{"formula": "monoclinic MnO₈P₂Sr", "sg": "C2/m", "xc": "r²SCAN+U", "Mn NQCC (absolute value) [MHz]": 25.5, "maximum manganese nuclear quadrupole resonance (NQR) frequency [MHz]": 7.63, "Vzz(P) [×10²¹ V/m²]": -2.73, "P-site field-gradient asymmetry parameter": 0.09}
{"formula": "tetragonal Al₁₂Ca₂Pd", "sg": "P4/nbm", "xc": "r2SCAN meta-GGA", "Pd NQCC (absolute value) [MHz]": 7.74, "maximum palladium nuclear quadrupole resonance (NQR) frequency [MHz]": 2.32}
{"formula": "monoclinic Ag₆MgSc₂", "sg": "C2/m", "xc": "r2SCAN meta-GGA", "Mg NQCC (absolute value) [MHz]": 3.13, "maximum magnesium nuclear quadrupole resonance (NQR) frequency [MHz]": 0.930}
{"formula": "triclinic C₈H₂₄AsGaSi₂", "sg": "P1̄", "xc": "r²SCAN+rVV10", "As NQCC (absolute value) [MHz]": 51.2, "maximum arsenic nuclear quadrupole resonance (NQR) frequency [MHz]": 27.7}
{"formula": "orthorhombic As₂Ni₆Sb₄Sr₃", "sg": "Immm", "xc": "r2SCAN meta-GGA", "As NQCC (absolute value) [MHz]": 95.8, "maximum arsenic nuclear quadrupole resonance (NQR) frequency [MHz]": 49.2}
{"formula": "Sr3Co4Ge4", "sg": "I-43m", "xc": "r2SCAN meta-GGA", "Co NQCC (absolute value) [MHz]": 21.1, "maximum cobalt nuclear quadrupole resonance (NQR) frequency [MHz]": 4.52, "Vzz(Ge) [×10²¹ V/m²]": -9.18, "Ge-site field-gradient asymmetry parameter": 0.00, "Ge NQCC (absolute value) [MHz]": 43.5, "maximum germanium nuclear quadrupole resonance (NQR) frequency [MHz]": 7.25}
{"formula": "monoclinic Fe₄Hf₂ScSi₄", "sg": "C2/m", "xc": "r2SCAN meta-GGA", "Hf NQCC (absolute value) [MHz]": 1237, "maximum hafnium nuclear quadrupole resonance (NQR) frequency [MHz]": 261}
{"formula": "orthorhombic CuLaRu", "sg": "Imma", "xc": "r2SCAN meta-GGA", "Ru NQCC (absolute value) [MHz]": 59.1, "maximum ruthenium nuclear quadrupole resonance (NQR) frequency [MHz]": 17.3, "Vzz(Cu) [×10²¹ V/m²]": -5.64, "Cu-site field-gradient asymmetry parameter": 0.11, "Cu NQCC (absolute value) [MHz]": 30.0, "maximum copper nuclear quadrupole resonance (NQR) frequency [MHz]": 15.0}